Calculated properties

[GGA-PBEsol] Mg2Ge3O8, (100)-oriented slab, with a thickness of about 10 Å, orientation given in the ordered crystal's own axes: lattice constant a = 4.896 Å, unit-cell edge length b = 5.714 Å, avg. NN distance r_NN = 1.899 Å, z_max − z_min of the atomic positions = 7.825 Å
[PBE0] rhombohedral LAO (R-3c, no. 167), (11-20) surface, 10.7 Å slab: E_vac − E_CBM = 1.66 eV